Computed values

According to PBEsol, Hf<sub>2</sub>V (space group P-6m2) has a theoretical density of 12.07 g/cc, an average nearest-neighbor distance ⟨d<sub>NN</sub>⟩ of 2.788 Å, a lattice constant a of 4.681 Å, a c-axis length of 2.959 Å and a mean first-shell distance ⟨R⟩ for the Hf site of 3.016 Å.